the gas-phase reaction Zr(OEt)4 + H2S → Zr(OEt)3(SH) + EtOH; CCSD(T)//PBE0-D3(BJ) (remark: not checked against measurements); reaction enthalpy ΔHr at T = 298 K: 38.1 kJ mol⁻¹